Task: estimate the MACE-MPA-0 (machine-learned potential) result for tetragonal Lu2ScAlO6 (space group I4/m).
Answer: average volume per atom 11.1 A^3/atom

Task: estimate the PBE result for monoclinic Pt2Ni2GeSi3 (space group Pm) (-1% [100] uniaxial strain).
Answer: average volume per atom 14.1 A^3/atom